Simulation summary

With r²SCAN+rVV10, we obtain for B_Si in Cu2MnSiSe4 [I-42m] (1 in 4) a total magnetization of the cell of 19 μB and a maximum site-projected spin moment of 4.379 μB.
Calculations on V_Hg[0] in HgPbO3 [R-3] (40-atom cell) with TM yield a total magnetization of the cell of 2.074 μB and a maximum site-projected spin moment of 0.138 μB.
Calculations on Mn_Cu in NaCuZrS3 [Cmcm] (1 in 6) with r²SCAN+rVV10 yield a total magnetization of the cell of 4.003 μB and a maximum site-projected spin moment of 3.857 μB.
Calculations on Be_i[0] in BeV2O6 [C2] (36-atom cell) with r²SCAN+D3(BJ)-ATM yield a total magnetization of the cell of 2 μB.
Calculations on Fe substituting for Ge (5-fold site) in Ru2Ge3 [P-4c2] (1 in 24) with vdW-DF-cx (remark: doubtful: the moment doesn't fit the electron count, so bands are partly filled on this k-mesh) yield a total magnetization of the cell of 4.229 μB and a maximum site-projected spin moment of 3.145 μB.
Calculations on V_Se[0] in Hf2ZrS4Se2 [P-3m1] (36-atom cell) with rev-vdW-DF2 (remark: doubtful: the moment doesn't fit the electron count, so bands are partly filled on this k-mesh) yield a total magnetization of the cell of 1.762 μB and a maximum site-projected spin moment of 0.246 μB.
Calculations on V_O[0] (site 7 of 8) in NiTeO2 [P1] (32-atom cell) with rMS-RPBEl yield a total magnetization of the cell of 0.000 μB and a maximum site-projected spin moment of 1.373 μB.
Calculations on Co substituting for Ni in Rb3NiO2 [P42/mnm] (1 in 4) with r²SCAN+rVV10 yield a total magnetization of the cell of 5 μB and a maximum site-projected spin moment of 1.744 μB.
With rVV10, we obtain for Ga_Se[0] (site 3 of 3) in ordered GaSe0.75S0.25 [P-6m2] (48-atom cell) (remark: doubtful: the moment doesn't fit the electron count, so bands are partly filled on this k-mesh) a total magnetization of the cell of 0.750 μB and a maximum site-projected spin moment of 0.106 μB.
Calculations on Ni_Co in TaRhCo4 [F-43m] (1 in 16) with rVV10 (remark: doubtful) yield a total magnetization of the cell of 21.45 μB.
Calculations on a neutral P vacancy (4-fold site) in AlBP2 [Pmn21] (32-atom cell) with GGA-PBEsol yield a total magnetization of the cell of 0.926 μB and a maximum site-projected spin moment of 0.207 μB.
Calculations on Ta_Se in beta-InSe [P63/mmc] (1 in 16) with B1WC yield a total magnetization of the cell of 0.999 μB and a maximum site-projected spin moment of 0.371 μB.
Calculations on Sb_Ni (site 1 of 2) in CsNiF3 [R3m] (1 in 6) with r²SCAN (remark: doubtful: the moment doesn't fit the electron count, so bands are partly filled on this k-mesh) yield a total magnetization of the cell of 1.998 μB and a maximum site-projected spin moment of 1.734 μB.
With PBEsol+SOC, we obtain for Fe substituting for B in w-BN [P63mc] (1 in 36) a total magnetization of the cell of 4.981 μB, a maximum site-projected spin moment of 3.621 μB and a magnitude of the largest atomic orbital magnetic moment of 0.026 μB.
Calculations on V_O[0] in SrGd2O4 [Fd-3m] (28-atom cell) with r²SCAN yield a total magnetization of the cell of 56 μB and a maximum site-projected spin moment of 6.921 μB.
Calculations on Cl_O in double perovskite Ba2MgMoO6 (1 in 24) with GGA-PBEsol (remark: doubtful) yield a total magnetization of the cell of 0.319 μB and a maximum site-projected spin moment of 0.084 μB.